First-principles data

r2SCAN+rVV10 on rescaled rev-vdW-DF2 geometries run on outward H diffusion step at the NiSi(111) surface terminated by Ni and Si, axes b < a < c, 1.3 H atoms/nm², from its most stable site up to 2.15 Å deep to that on the surface (remark: not checked against measurements; a lower route may have been missed) finished: overall energy barrier without zero-point correction = 0.01 eV
r2SCAN meta-GGA run on monoclinic HfO2 (P21/c), C on O's site next to Nb on Hf's site, charge +3, at a 3-fold site of O, C1 symmetry, local vibrational mode: the only one (remark: the structure may be metastable in r2SCAN) finished: KE(defect C)/KE(mode) = 0.81, modal KE fraction (O neighbour, 1.49 Å from defect C) = 0.07, modal KE fraction (O neighbour, 1.50 Å from defect C) = 0.06, kinetic energy distribution (KED) fraction for one niobium atom 2.02 Å from the defect's carbon = 0.03